Relaxed structures from a DFT study of a vacancy of W in WSe2 (P63/mmc)

They can include metastable forms and reference structures, such as a clean host or a free molecule. Learned potentials proposed many of the starting structures, and made any amorphous part.

A periodic cell (Se80W39, charge -3, net moment 1 μB), relaxed in HSE06:
119
Lattice="6.564 -11.3692 0 3.282 0 12.96 -11.487 -8.5269 0" pbc="T T T"
Se -3.282 -18.953 1.574
Se -4.925 -16.109 1.581
Se -1.643 -16.11 1.583
Se -6.567 -13.262 1.585
Se -3.287 -13.265 1.586
Se -0.004 -13.267 1.581
Se 3.284 -13.263 1.57
Se -8.208 -10.421 1.58
Se -4.928 -10.423 1.587
Se -1.646 -10.422 1.584
Se 1.64 -10.421 1.578
Se 4.924 -10.424 1.572
Se -6.566 -7.584 1.583
Se -3.285 -7.581 1.585
Se 0 -7.576 1.58
Se 3.283 -7.575 1.582
Se -4.923 -4.739 1.581
Se -1.637 -4.735 1.572
Se 1.641 -4.733 1.575
Se 0.002 -1.894 1.571
W -4.922 -18.005 3.239
W -1.644 -18.005 3.24
W -6.563 -15.157 3.242
W -3.283 -15.162 3.241
W -0.001 -15.161 3.239
W -8.207 -12.315 3.245
W -4.927 -12.316 3.246
W -1.643 -12.318 3.241
W 1.641 -12.319 3.234
W 4.924 -12.318 3.233
W -9.848 -9.474 3.24
W -6.568 -9.476 3.246
W -3.286 -9.476 3.244
W -0.002 -9.474 3.238
W 3.284 -9.475 3.235
W -4.927 -6.634 3.242
W -1.642 -6.628 3.238
W 1.642 -6.625 3.239
W -3.28 -3.789 3.235
W 0.002 -3.788 3.234
Se -3.284 -18.953 4.904
Se -4.923 -16.109 4.898
Se -1.641 -16.113 4.9
Se -6.57 -13.263 4.908
Se -3.284 -13.267 4.901
Se 0.001 -13.266 4.896
Se 3.283 -13.264 4.892
Se -8.21 -10.421 4.908
Se -4.928 -10.42 4.909
Se -1.641 -10.422 4.899
Se 1.642 -10.423 4.892
Se 4.923 -10.425 4.894
Se -6.566 -7.583 4.907
Se -3.282 -7.579 4.9
Se 0 -7.577 4.895
Se 3.282 -7.579 4.897
Se -4.921 -4.736 4.896
Se -1.638 -4.733 4.896
Se 1.641 -4.733 4.905
Se 0 -1.894 4.899
Se 4.861 -12.288 8.038
Se 6.504 -9.436 8.035
Se -4.861 -6.601 8.049
Se -1.628 -18.085 8.11
Se -3.276 -15.18 8.067
Se 0.002 -15.18 8.064
Se 3.31 -15.144 8.063
Se -4.924 -12.317 8.068
Se -1.648 -12.326 8.068
Se 1.617 -12.321 8.06
Se -6.53 -9.466 8.12
Se -3.253 -9.466 8.069
Se 0.003 -9.479 8.056
Se 3.259 -9.47 8.057
Se 1.643 -6.658 8.05
Se -1.607 -6.616 8.061
Se 4.914 -6.623 8.072
Se 0.062 -3.76 8.093
Se 3.286 -3.761 8.14
Se 1.543 -0.891 8.052
W -1.633 -16.135 9.718
W 1.672 -16.089 9.719
W -3.285 -13.278 9.723
W -0.008 -13.28 9.72
W 3.26 -13.248 9.718
W 6.488 -13.188 9.706
W -4.869 -10.435 9.729
W -1.618 -10.422 9.721
W 1.63 -10.426 9.719
W 4.89 -10.405 9.715
W 8.079 -10.416 9.706
W -6.428 -7.602 9.721
W -3.242 -7.554 9.722
W 0.012 -7.594 9.721
W 3.267 -7.59 9.723
W 6.549 -7.582 9.72
W 1.704 -4.8 9.725
W -1.609 -4.723 9.718
W 4.944 -4.741 9.734
Se -1.634 -18.09 11.321
Se 8.166 -12.296 11.295
Se 0.06 -3.75 11.339
Se -3.273 -15.184 11.373
Se 0.002 -15.181 11.374
Se 3.312 -15.143 11.374
Se -4.916 -12.319 11.387
Se -1.644 -12.326 11.375
Se 1.62 -12.321 11.378
Se 4.873 -12.289 11.389
Se -6.505 -9.456 11.352
Se -3.245 -9.463 11.377
Se 0.005 -9.48 11.384
Se 3.262 -9.475 11.381
Se 6.513 -9.448 11.393
Se 1.642 -6.662 11.396
Se -4.861 -6.598 11.392
Se -1.606 -6.613 11.379
Se 4.918 -6.635 11.378
Se 3.291 -3.811 11.368

A periodic cell (Se80W39, charge -2, net moment 2 μB), relaxed in HSE06:
119
Lattice="6.564 -11.3692 0 3.282 0 12.96 -11.487 -8.5269 0" pbc="T T T"
Se -3.281 -18.953 1.576
Se -4.924 -16.108 1.582
Se -1.643 -16.107 1.583
Se -6.568 -13.261 1.584
Se -3.286 -13.263 1.585
Se -0.002 -13.265 1.582
Se 3.285 -13.263 1.574
Se -8.206 -10.42 1.58
Se -4.927 -10.421 1.586
Se -1.643 -10.422 1.585
Se 1.642 -10.422 1.581
Se 4.926 -10.425 1.575
Se -6.565 -7.582 1.583
Se -3.284 -7.58 1.586
Se 0.001 -7.577 1.583
Se 3.283 -7.577 1.583
Se -4.922 -4.737 1.582
Se -1.638 -4.736 1.577
Se 1.642 -4.734 1.577
Se 0.003 -1.895 1.574
W -4.921 -18.004 3.239
W -1.643 -18.003 3.239
W -6.563 -15.156 3.241
W -3.283 -15.159 3.241
W 0 -15.16 3.24
W -8.206 -12.315 3.244
W -4.927 -12.315 3.243
W -1.643 -12.317 3.242
W 1.643 -12.318 3.237
W 4.926 -12.318 3.235
W -9.846 -9.474 3.24
W -6.566 -9.474 3.246
W -3.284 -9.475 3.244
W 0.001 -9.474 3.24
W 3.285 -9.476 3.237
W -4.925 -6.632 3.242
W -1.641 -6.629 3.24
W 1.643 -6.627 3.24
W -3.279 -3.788 3.239
W 0.003 -3.789 3.235
Se -3.282 -18.952 4.902
Se -4.923 -16.108 4.897
Se -1.641 -16.11 4.898
Se -6.568 -13.263 4.906
Se -3.286 -13.264 4.9
Se 0.001 -13.265 4.897
Se 3.286 -13.263 4.895
Se -8.207 -10.42 4.906
Se -4.926 -10.42 4.906
Se -1.64 -10.422 4.899
Se 1.644 -10.423 4.894
Se 4.926 -10.425 4.895
Se -6.566 -7.58 4.904
Se -3.282 -7.578 4.899
Se 0.001 -7.578 4.896
Se 3.283 -7.58 4.897
Se -4.921 -4.735 4.897
Se -1.637 -4.733 4.897
Se 1.642 -4.734 4.903
Se 0.003 -1.894 4.899
Se -3.223 -9.445 8.049
Se -4.862 -6.585 8.047
Se -1.636 -18.032 8.079
Se -3.289 -15.157 8.063
Se 0.003 -15.163 8.063
Se 3.312 -15.141 8.061
Se -4.982 -12.283 8.103
Se -1.659 -12.321 8.063
Se 1.627 -12.324 8.06
Se 4.9 -12.306 8.056
Se 0.013 -9.486 8.058
Se 3.275 -9.489 8.059
Se 6.541 -9.466 8.053
Se -6.479 -9.411 8.053
Se 1.646 -6.672 8.058
Se 4.92 -6.672 8.058
Se -1.603 -6.61 8.061
Se 0.055 -3.764 8.096
Se 1.611 -0.922 8.074
Se 3.282 -3.797 8.154
W -1.642 -16.111 9.715
W 1.672 -16.078 9.718
W -3.301 -13.26 9.72
W -0.013 -13.268 9.719
W 3.27 -13.255 9.72
W 6.536 -13.212 9.725
W -1.617 -10.425 9.718
W 1.641 -10.435 9.721
W 4.911 -10.422 9.72
W 8.154 -10.421 9.709
W -4.872 -10.326 9.711
W -3.238 -7.554 9.716
W 0.01 -7.602 9.722
W 3.282 -7.61 9.727
W 6.561 -7.589 9.721
W -6.473 -7.545 9.701
W 1.667 -4.816 9.741
W 4.868 -4.815 9.733
W -1.613 -4.721 9.724
Se -1.631 -18.041 11.34
Se -4.974 -12.276 11.339
Se -6.533 -9.45 11.298
Se 1.622 -0.939 11.345
Se -3.284 -15.159 11.374
Se 0.001 -15.166 11.372
Se 3.306 -15.143 11.381
Se -1.658 -12.321 11.376
Se 1.625 -12.325 11.38
Se 4.897 -12.304 11.386
Se 0.01 -9.489 11.383
Se 3.276 -9.494 11.386
Se 6.551 -9.474 11.382
Se -3.23 -9.446 11.381
Se 1.641 -6.688 11.4
Se 4.926 -6.682 11.396
Se -4.873 -6.596 11.38
Se -1.609 -6.615 11.38
Se 3.279 -3.882 11.399
Se 0.043 -3.762 11.363

A periodic cell (Se80W39, charge -1, net moment 3 μB), relaxed in HSE06:
119
Lattice="6.564 -11.3692 0 3.282 0 12.96 -11.487 -8.5269 0" pbc="T T T"
Se -3.281 -18.945 1.582
Se -4.919 -16.101 1.578
Se -1.641 -16.099 1.579
Se -6.563 -13.262 1.577
Se -3.28 -13.26 1.577
Se 0.001 -13.26 1.58
Se 3.282 -13.264 1.586
Se -8.205 -10.421 1.581
Se -4.922 -10.422 1.576
Se -1.639 -10.424 1.578
Se 1.641 -10.423 1.585
Se 4.923 -10.421 1.585
Se -6.562 -7.576 1.582
Se -3.281 -7.582 1.583
Se -0.001 -7.582 1.584
Se 3.282 -7.579 1.583
Se -4.922 -4.734 1.584
Se -1.642 -4.738 1.585
Se 1.639 -4.739 1.583
Se 0 -1.895 1.584
W -4.921 -17.997 3.239
W -1.639 -17.995 3.239
W -6.563 -15.156 3.238
W -3.28 -15.153 3.238
W 0.001 -15.154 3.24
W -8.204 -12.317 3.238
W -4.922 -12.315 3.236
W -1.64 -12.315 3.24
W 1.642 -12.316 3.244
W 4.924 -12.316 3.242
W -9.845 -9.472 3.239
W -6.562 -9.473 3.237
W -3.28 -9.476 3.239
W 0 -9.477 3.241
W 3.282 -9.474 3.242
W -4.922 -6.629 3.241
W -1.64 -6.633 3.242
W 1.641 -6.633 3.241
W -3.281 -3.788 3.243
W 0 -3.79 3.241
Se -3.28 -18.945 4.895
Se -4.92 -16.101 4.896
Se -1.638 -16.1 4.899
Se -6.562 -13.263 4.895
Se -3.281 -13.26 4.899
Se 0 -13.261 4.902
Se 3.283 -13.262 4.903
Se -8.203 -10.421 4.894
Se -4.922 -10.422 4.895
Se -1.641 -10.424 4.902
Se 1.643 -10.424 4.904
Se 4.925 -10.419 4.898
Se -6.563 -7.578 4.895
Se -3.281 -7.581 4.897
Se 0.001 -7.584 4.899
Se 3.284 -7.578 4.897
Se -4.926 -4.733 4.901
Se -1.64 -4.738 4.9
Se 1.643 -4.738 4.897
Se 0.002 -1.894 4.898
Se -1.629 -17.995 8.047
Se -4.977 -12.298 8.047
Se -4.933 -6.628 8.049
Se 3.293 -15.158 8.073
Se -3.279 -15.143 8.07
Se -1.704 -12.326 8.093
Se 1.71 -12.334 8.1
Se 4.983 -12.307 8.05
Se 0.006 -9.573 8.105
Se -6.579 -9.465 8.062
Se -3.322 -9.459 8.052
Se 3.331 -9.464 8.056
Se 6.59 -9.467 8.06
Se -1.633 -6.661 8.065
Se 1.635 -6.662 8.065
Se 4.927 -6.626 8.061
Se 0.003 -3.802 8.064
Se 3.26 -3.795 8.06
Se 1.657 -0.943 8.058
Se 0.004 -15.052 8.168
W -1.656 -16.13 9.719
W 1.662 -16.132 9.72
W 3.375 -13.25 9.722
W -3.366 -13.239 9.718
W -1.74 -10.462 9.719
W 1.751 -10.468 9.721
W -4.948 -10.411 9.719
W 4.962 -10.416 9.72
W 8.226 -10.418 9.72
W -6.567 -7.566 9.72
W -3.296 -7.575 9.72
W 0.002 -7.625 9.72
W 3.296 -7.577 9.72
W 6.57 -7.574 9.719
W -1.632 -4.758 9.72
W 1.634 -4.758 9.72
W 4.896 -4.73 9.72
W 0.034 -1.898 9.72
W 3.277 -1.898 9.72
Se 0.004 -15.051 11.271
Se -1.697 -12.328 11.34
Se 1.717 -12.33 11.349
Se 0.005 -9.573 11.335
Se -1.628 -17.995 11.392
Se 3.294 -15.159 11.368
Se -3.278 -15.142 11.368
Se -4.975 -12.298 11.391
Se 4.985 -12.307 11.391
Se -6.579 -9.465 11.377
Se -3.321 -9.459 11.387
Se 3.332 -9.463 11.385
Se 6.591 -9.466 11.379
Se -1.633 -6.661 11.375
Se 1.635 -6.662 11.376
Se -4.932 -6.628 11.391
Se 4.928 -6.626 11.378
Se 0.004 -3.802 11.377
Se 3.261 -3.795 11.38
Se 1.658 -0.943 11.382

A periodic cell (Se80W39), relaxed in HSE06:
119
Lattice="6.564 -11.3692 0 3.282 0 12.96 -11.487 -8.5269 0" pbc="T T T"
Se -3.281 -18.948 1.583
Se -4.923 -16.105 1.579
Se -1.645 -16.103 1.584
Se -6.562 -13.263 1.579
Se -3.283 -13.262 1.583
Se -0.002 -13.264 1.585
Se 3.28 -13.265 1.585
Se -8.204 -10.425 1.58
Se -4.922 -10.422 1.579
Se -1.642 -10.422 1.585
Se 1.641 -10.421 1.585
Se 4.923 -10.421 1.584
Se -6.564 -7.58 1.583
Se -3.283 -7.58 1.585
Se 0.001 -7.578 1.584
Se 3.285 -7.577 1.582
Se -4.926 -4.737 1.585
Se -1.643 -4.738 1.584
Se 1.642 -4.737 1.577
Se 0 -1.896 1.582
W -4.922 -17.998 3.24
W -1.641 -17.999 3.24
W -6.561 -15.158 3.238
W -3.284 -15.157 3.243
W -0.003 -15.157 3.242
W -8.203 -12.318 3.237
W -4.922 -12.314 3.24
W -1.642 -12.317 3.243
W 1.64 -12.317 3.242
W 4.923 -12.317 3.24
W -9.845 -9.475 3.238
W -6.563 -9.475 3.24
W -3.283 -9.475 3.241
W 0 -9.474 3.241
W 3.283 -9.472 3.241
W -4.924 -6.632 3.242
W -1.641 -6.632 3.241
W 1.643 -6.63 3.24
W -3.283 -3.79 3.242
W 0.001 -3.79 3.239
Se -3.282 -18.949 4.895
Se -4.922 -16.106 4.902
Se -1.645 -16.104 4.9
Se -6.561 -13.262 4.897
Se -3.283 -13.262 4.901
Se -0.001 -13.263 4.904
Se 3.282 -13.265 4.898
Se -8.204 -10.423 4.895
Se -4.924 -10.422 4.902
Se -1.641 -10.423 4.9
Se 1.642 -10.421 4.898
Se 4.924 -10.421 4.895
Se -6.565 -7.58 4.897
Se -3.282 -7.582 4.898
Se 0.002 -7.579 4.897
Se 3.286 -7.576 4.897
Se -4.926 -4.736 4.899
Se -1.641 -4.737 4.897
Se 1.643 -4.736 4.896
Se 0.001 -1.896 4.895
Se -6.61 -9.437 8.036
Se 1.662 -6.623 8.048
Se 3.269 -3.774 8.043
Se -1.655 -18.005 8.063
Se -3.338 -15.159 8.128
Se 3.267 -15.159 8.068
Se -0.046 -15.144 8.103
Se -4.927 -12.252 8.067
Se -1.57 -12.336 8.098
Se 1.712 -12.292 8.056
Se 4.929 -12.324 8.069
Se -3.255 -9.515 8.079
Se 0.041 -9.462 8.054
Se 3.313 -9.462 8.065
Se 6.558 -9.532 8.055
Se -4.925 -6.63 8.06
Se -1.644 -6.636 8.054
Se 4.959 -6.6 8.082
Se -0.018 -3.79 8.055
Se 1.628 -0.953 8.059
W 1.63 -16.109 9.727
W 3.301 -13.269 9.734
W 0.057 -13.193 9.689
W -4.992 -10.424 9.656
W 1.677 -10.404 9.724
W 4.93 -10.434 9.734
W 8.205 -10.439 9.727
W -6.562 -7.582 9.72
W -3.283 -7.591 9.713
W 0.021 -7.558 9.707
W 3.303 -7.565 9.717
W 6.593 -7.644 9.686
W -1.651 -4.743 9.717
W 1.629 -4.732 9.706
W -0.003 -1.904 9.724
W 3.271 -1.892 9.713
W -1.677 -16.168 9.78
W -1.549 -10.408 9.756
W 4.88 -4.68 9.751
Se -4.946 -12.37 11.305
Se -3.291 -9.521 11.338
Se -1.629 -18.062 11.402
Se -3.227 -15.191 11.367
Se 3.276 -15.17 11.385
Se -0.022 -15.121 11.362
Se 1.671 -12.293 11.393
Se 4.935 -12.326 11.394
Se -1.615 -12.241 11.353
Se -6.57 -9.489 11.377
Se 3.306 -9.453 11.387
Se 6.577 -9.49 11.396
Se 0.061 -9.42 11.387
Se -4.919 -6.64 11.379
Se -1.64 -6.644 11.368
Se 1.658 -6.615 11.37
Se 4.968 -6.617 11.354
Se -0.012 -3.801 11.376
Se 3.229 -3.771 11.384
Se 1.636 -0.961 11.384

A periodic cell (Se80W39, net moment 2 μB), relaxed in HSE06:
119
Lattice="6.564 -11.3692 0 3.282 0 12.96 -11.487 -8.5269 0" pbc="T T T"
Se -3.284 -18.95 1.58
Se -4.922 -16.106 1.577
Se -1.644 -16.105 1.577
Se -6.563 -13.265 1.577
Se -3.279 -13.264 1.578
Se 0.001 -13.265 1.582
Se 3.28 -13.266 1.587
Se -8.207 -10.425 1.579
Se -4.922 -10.426 1.577
Se -1.64 -10.422 1.582
Se 1.639 -10.424 1.587
Se 4.92 -10.424 1.584
Se -6.564 -7.58 1.581
Se -3.283 -7.583 1.585
Se -0.003 -7.582 1.588
Se 3.279 -7.582 1.583
Se -4.926 -4.736 1.584
Se -1.645 -4.74 1.587
Se 1.637 -4.741 1.583
Se -0.004 -1.899 1.584
W -4.924 -18.001 3.237
W -1.643 -18.001 3.236
W -6.564 -15.16 3.236
W -3.283 -15.159 3.236
W -0.003 -15.159 3.241
W -8.206 -12.32 3.236
W -4.922 -12.319 3.236
W -1.639 -12.318 3.238
W 1.64 -12.319 3.244
W 4.921 -12.319 3.242
W -9.848 -9.477 3.237
W -6.565 -9.477 3.235
W -3.282 -9.478 3.241
W -0.001 -9.478 3.244
W 3.28 -9.476 3.242
W -4.925 -6.632 3.24
W -1.643 -6.634 3.244
W 1.639 -6.634 3.242
W -3.286 -3.79 3.244
W -0.002 -3.792 3.242
Se -3.283 -18.95 4.892
Se -4.923 -16.106 4.892
Se -1.644 -16.108 4.896
Se -6.564 -13.266 4.892
Se -3.281 -13.265 4.896
Se -0.001 -13.265 4.9
Se 3.28 -13.264 4.904
Se -8.205 -10.425 4.892
Se -4.925 -10.426 4.894
Se -1.642 -10.427 4.901
Se 1.642 -10.426 4.904
Se 4.924 -10.422 4.897
Se -6.567 -7.582 4.893
Se -3.285 -7.583 4.898
Se -0.001 -7.584 4.901
Se 3.283 -7.58 4.897
Se -4.929 -4.738 4.901
Se -1.645 -4.738 4.901
Se 1.641 -4.739 4.897
Se 0 -1.897 4.898
Se -1.644 -18.036 8.036
Se -3.306 -15.173 8.035
Se -4.955 -12.308 8.036
Se -3.293 -9.481 8.043
Se -4.931 -6.646 8.044
Se -0.055 -15.152 8.073
Se 3.237 -15.118 8.105
Se -1.648 -12.373 8.087
Se 4.973 -12.298 8.068
Se -6.569 -9.485 8.055
Se 0.019 -9.543 8.114
Se 6.58 -9.477 8.06
Se 3.327 -9.449 8.069
Se -1.642 -6.638 8.063
Se 1.627 -6.647 8.068
Se 4.92 -6.622 8.058
Se -0.017 -3.799 8.068
Se 3.263 -3.8 8.058
Se 1.651 -0.958 8.058
Se 1.675 -12.303 8.167
W -1.682 -16.147 9.686
W 1.579 -16.141 9.72
W -3.34 -13.284 9.69
W -1.702 -10.461 9.724
W -4.924 -10.425 9.71
W 4.959 -10.407 9.734
W 8.218 -10.433 9.718
W -6.563 -7.587 9.71
W -3.283 -7.586 9.713
W -0.009 -7.601 9.728
W 3.294 -7.558 9.725
W 6.565 -7.578 9.713
W -1.662 -4.742 9.726
W 1.628 -4.747 9.723
W 4.914 -4.729 9.715
W 0.026 -1.901 9.726
W 3.282 -1.907 9.717
W 3.348 -13.187 9.751
W 1.751 -10.411 9.763
Se -0.018 -15.058 11.244
Se -1.574 -12.385 11.254
Se -1.63 -18.007 11.378
Se -3.28 -15.159 11.359
Se 3.237 -15.134 11.36
Se -4.928 -12.311 11.378
Se 4.996 -12.294 11.405
Se -6.565 -9.482 11.37
Se -3.302 -9.478 11.382
Se 0.003 -9.53 11.364
Se 6.596 -9.464 11.384
Se 3.35 -9.421 11.407
Se -4.932 -6.652 11.378
Se -1.652 -6.642 11.38
Se 1.631 -6.642 11.382
Se 4.934 -6.615 11.378
Se -0.013 -3.8 11.382
Se 3.272 -3.796 11.379
Se 1.662 -0.953 11.383
Se 1.797 -12.224 11.461

A periodic cell (Se80W39, charge -2, net moment 2 μB), relaxed in HSE06:
119
Lattice="6.564 -11.3692 0 3.282 0 12.96 -11.487 -8.5269 0" pbc="T T T"
Se -3.284 -18.949 1.582
Se -4.922 -16.107 1.574
Se -1.642 -16.105 1.576
Se -6.563 -13.266 1.573
Se -3.281 -13.265 1.573
Se -0.003 -13.266 1.581
Se 3.277 -13.267 1.587
Se -8.207 -10.424 1.579
Se -4.923 -10.426 1.574
Se -1.642 -10.427 1.576
Se 1.638 -10.427 1.584
Se 4.919 -10.425 1.585
Se -6.565 -7.579 1.582
Se -3.284 -7.584 1.582
Se -0.003 -7.584 1.584
Se 3.281 -7.582 1.582
Se -4.928 -4.736 1.584
Se -1.647 -4.74 1.585
Se 1.636 -4.741 1.582
Se -0.005 -1.898 1.584
W -4.925 -18 3.239
W -1.642 -17.998 3.239
W -6.563 -15.16 3.237
W -3.281 -15.16 3.234
W -0.003 -15.16 3.245
W -8.206 -12.321 3.236
W -4.923 -12.319 3.233
W -1.642 -12.318 3.239
W 1.637 -12.319 3.246
W 4.919 -12.32 3.244
W -9.848 -9.476 3.239
W -6.563 -9.477 3.236
W -3.282 -9.479 3.239
W -0.003 -9.479 3.241
W 3.278 -9.477 3.242
W -4.924 -6.632 3.241
W -1.643 -6.636 3.242
W 1.639 -6.636 3.24
W -3.287 -3.791 3.244
W -0.003 -3.793 3.242
Se -3.283 -18.949 4.895
Se -4.921 -16.104 4.895
Se -1.643 -16.105 4.902
Se -6.563 -13.266 4.893
Se -3.282 -13.265 4.898
Se -0.005 -13.265 4.906
Se 3.277 -13.265 4.907
Se -8.205 -10.425 4.893
Se -4.924 -10.427 4.894
Se -1.644 -10.428 4.903
Se 1.638 -10.426 4.905
Se 4.922 -10.422 4.899
Se -6.566 -7.582 4.896
Se -3.284 -7.584 4.898
Se -0.002 -7.586 4.899
Se 3.282 -7.58 4.897
Se -4.929 -4.739 4.906
Se -1.646 -4.74 4.901
Se 1.641 -4.74 4.896
Se -0.001 -1.898 4.898
Se -4.971 -12.299 8.046
Se -3.32 -9.458 8.049
Se -1.639 -18.034 8.055
Se 0 -15.191 8.097
Se -3.235 -15.135 8.085
Se 3.247 -15.138 8.094
Se -1.703 -12.289 8.073
Se 1.7 -12.291 8.106
Se 4.979 -12.294 8.054
Se -6.579 -9.483 8.056
Se 0.008 -9.54 8.099
Se 6.597 -9.456 8.06
Se 3.339 -9.441 8.056
Se -4.928 -6.659 8.057
Se -1.641 -6.643 8.065
Se 1.639 -6.648 8.065
Se 4.945 -6.618 8.06
Se -0.013 -3.798 8.064
Se 3.259 -3.798 8.06
Se 1.651 -0.957 8.056
W -1.609 -16.165 9.721
W 1.611 -16.163 9.724
W -3.338 -13.205 9.713
W 3.351 -13.202 9.724
W -4.948 -10.416 9.718
W -1.73 -10.435 9.714
W 1.75 -10.423 9.721
W 4.968 -10.401 9.721
W 8.214 -10.44 9.72
W -6.568 -7.601 9.721
W -3.29 -7.586 9.72
W 0 -7.601 9.719
W 3.309 -7.557 9.72
W 6.589 -7.564 9.719
W -1.651 -4.744 9.721
W 1.627 -4.749 9.72
W 4.902 -4.728 9.719
W 0.027 -1.899 9.72
W 3.277 -1.905 9.719
Se -1.675 -12.305 11.326
Se 0.005 -9.541 11.337
Se -1.639 -18.035 11.387
Se 0.003 -15.206 11.363
Se -3.235 -15.131 11.35
Se 3.25 -15.14 11.352
Se -4.965 -12.3 11.387
Se 1.715 -12.285 11.352
Se 4.983 -12.293 11.389
Se -6.578 -9.485 11.383
Se -3.316 -9.463 11.386
Se 6.598 -9.455 11.38
Se 3.34 -9.439 11.386
Se -4.926 -6.663 11.386
Se -1.64 -6.645 11.375
Se 1.639 -6.648 11.374
Se 4.946 -6.617 11.378
Se -0.011 -3.798 11.377
Se 3.261 -3.798 11.379
Se 1.653 -0.957 11.384

A periodic cell (Se80W39, charge -3, net moment 1 μB), relaxed in HSE06:
119
Lattice="6.564 -11.3692 0 3.282 0 12.96 -11.487 -8.5269 0" pbc="T T T"
Se -3.281 -18.954 1.575
Se -4.924 -16.11 1.582
Se -1.643 -16.11 1.583
Se -6.568 -13.262 1.583
Se -3.287 -13.265 1.585
Se -0.003 -13.267 1.582
Se 3.286 -13.263 1.571
Se -8.206 -10.421 1.579
Se -4.927 -10.423 1.587
Se -1.644 -10.423 1.584
Se 1.642 -10.423 1.578
Se 4.925 -10.426 1.572
Se -6.566 -7.583 1.584
Se -3.284 -7.581 1.584
Se 0 -7.577 1.58
Se 3.284 -7.577 1.582
Se -4.924 -4.739 1.582
Se -1.637 -4.736 1.573
Se 1.641 -4.733 1.573
Se 0.003 -1.895 1.571
W -4.921 -18.006 3.239
W -1.643 -18.005 3.241
W -6.563 -15.157 3.241
W -3.283 -15.161 3.242
W -0.001 -15.161 3.241
W -8.207 -12.316 3.244
W -4.927 -12.316 3.244
W -1.643 -12.318 3.242
W 1.643 -12.319 3.236
W 4.925 -12.318 3.233
W -9.845 -9.475 3.239
W -6.566 -9.475 3.246
W -3.284 -9.476 3.244
W 0 -9.475 3.238
W 3.285 -9.476 3.236
W -4.926 -6.634 3.242
W -1.641 -6.629 3.238
W 1.642 -6.626 3.238
W -3.28 -3.789 3.237
W 0.002 -3.789 3.234
Se -3.283 -18.955 4.905
Se -4.923 -16.11 4.898
Se -1.642 -16.112 4.901
Se -6.57 -13.263 4.907
Se -3.286 -13.265 4.901
Se 0.001 -13.266 4.897
Se 3.286 -13.264 4.894
Se -8.208 -10.422 4.907
Se -4.926 -10.421 4.908
Se -1.64 -10.423 4.898
Se 1.644 -10.424 4.893
Se 4.925 -10.426 4.896
Se -6.566 -7.582 4.907
Se -3.281 -7.578 4.899
Se 0.001 -7.577 4.895
Se 3.282 -7.58 4.896
Se -4.921 -4.736 4.897
Se -1.638 -4.734 4.895
Se 1.642 -4.734 4.903
Se 0.003 -1.894 4.9
Se 6.529 -9.461 8.046
Se -3.208 -9.444 8.043
Se 4.919 -6.667 8.05
Se -4.852 -6.584 8.043
Se -1.64 -18.072 8.105
Se -3.286 -15.167 8.064
Se -0.005 -15.173 8.066
Se 3.304 -15.138 8.063
Se -4.978 -12.29 8.104
Se -1.656 -12.322 8.066
Se 1.627 -12.324 8.059
Se 4.91 -12.31 8.065
Se 0.021 -9.479 8.056
Se 3.272 -9.485 8.058
Se -6.464 -9.419 8.075
Se -1.601 -6.615 8.062
Se 1.65 -6.639 8.068
Se 0.021 -3.779 8.062
Se 3.283 -3.778 8.133
Se 1.625 -0.942 8.104
W -1.646 -16.125 9.718
W 1.67 -16.082 9.719
W -3.298 -13.269 9.719
W -0.01 -13.272 9.719
W 3.268 -13.248 9.72
W -1.607 -10.418 9.719
W 1.64 -10.434 9.72
W 4.909 -10.411 9.721
W 8.101 -10.449 9.718
W -4.835 -10.335 9.713
W -6.433 -7.557 9.712
W -3.233 -7.555 9.717
W 0.02 -7.596 9.721
W 3.289 -7.601 9.723
W 6.555 -7.588 9.72
W 1.623 -4.752 9.73
W 4.856 -4.813 9.725
W -1.616 -4.721 9.721
W -0.029 -1.905 9.723
Se -1.636 -18.074 11.327
Se -4.974 -12.285 11.334
Se -6.491 -9.437 11.316
Se 1.626 -0.945 11.336
Se -3.283 -15.167 11.374
Se -0.005 -15.174 11.371
Se 3.302 -15.139 11.377
Se -1.655 -12.322 11.372
Se 1.626 -12.324 11.38
Se 4.909 -12.309 11.377
Se 0.019 -9.481 11.383
Se 3.272 -9.487 11.383
Se 6.533 -9.462 11.394
Se -3.213 -9.445 11.39
Se 4.922 -6.67 11.396
Se -4.856 -6.589 11.39
Se -1.604 -6.617 11.377
Se 1.648 -6.646 11.38
Se 0.016 -3.779 11.387
Se 3.282 -3.821 11.363
